Calculated properties

With HSE06, we obtain for LiCu3TiTe4 [P-43m] a B$_0$ of 36 GPa. With PBEsol, we obtain for orthorhombic K$_3$RbBr$_4$F$_4$ [Amm2, No. 38] a B$_0$ of 23 GPa. Calculations on monoclinic Mg$_4$STe$_2$Se [Pm, No. 6] with SevenNet-l3i5 (machine-learned potential) yield a B$_0$ of 39 GPa. With PBEsol, we obtain for orthorhombic SnCs$_2$BrI$_3$ [Immm, No. 71] a B$_0$ of 14 GPa. Calculations on monoclinic AlGaSb$_2$ [P2$_1$/m, No. 11] with PET-MAD-S 1.6+D3(BJ) (machine-learned potential) yield a B$_0$ of 54 GPa. With PBEsol, we obtain for cubic AlPtTa [F-43m, No. 216] a B$_0$ of 190 GPa. With MACE-MPA-0 (machine-learned potential), we obtain for monoclinic AgKO$_2$ [C2/m, No. 12] a B$_0$ of 45 GPa. With PET-OMat-S (machine-learned potential), we obtain for tetragonal GaMoAs [P4/nmm, No. 129] a B$_0$ of 143 GPa. With SevenNet-0 (machine-learned potential), we obtain for rhombohedral Ga$_3$InZn$_2$O$_8$ [R-3m, No. 166] a B$_0$ of 159 GPa. With PET-OMAD-S (machine-learned potential), we obtain for monoclinic Sn$_2$Pb$_3$ZnTe$_6$ [C2/m, No. 12] a B$_0$ of 43 GPa. With HSE06, we obtain for tetragonal Zn$_2$Al$_2$Ba [I4/mmm, No. 139] a B$_0$ of 49 GPa. Calculations on La2SeSHF [P-6m2] (2 + 2 superlattice) with PBEsol yield a B$_0$ of 87 GPa. With PBEsol, we obtain for orthorhombic AlGaNP [P222$_1$, No. 17] a B$_0$ of 121 GPa. Calculations on Cd2Si2PSb3 [C2] with SG4 yield a B$_0$ of 58 GPa. Calculations on tetragonal InVZr$_2$ [P4/mmm, No. 123] with HSE06 yield a B$_0$ of 112 GPa. With PBEsol, we obtain for cubic SnTi$_3$ [Pm-3n, No. 223] a B$_0$ of 124 GPa. With PET-OMAD-S (machine-learned potential), we obtain for trigonal Li$_2$CaSrP$_2$ [P-3m1, No. 164] a B$_0$ of 47 GPa. With PBEsol, we obtain for orthorhombic PbGa$_2$MgN$_4$ [Pmm2, No. 25] a B$_0$ of 139 GPa. With PBEsol, we obtain for monoclinic WMo$_2$Nb$_2$Al [Cm, No. 8] a B$_0$ of 219 GPa. Calculations on Li3VSe2Te2 [Cmm2] with HISS yield a B$_0$ of 9 GPa. With SevenNet-l3i5 (machine-learned potential), we obtain for hexagonal InTi$_6$Sb$_2$ [P-62m, No. 189] (remark: doubtful: it relaxed to a cell whose proportions differ from the given one's by over 8%) a B$_0$ of 114 GPa. Calculations on tetragonal Ir$_2$RhTa [P4/mmm, No. 123] with PBEsol yield a B$_0$ of 338 GPa. With HSEsol, we obtain for cubic InCuZr [F-43m, No. 216] a B$_0$ of 115 GPa. Calculations on TaWMoRu [F-43m] with PET-OMAD-S (machine-learned potential) yield a B$_0$ of 268 GPa.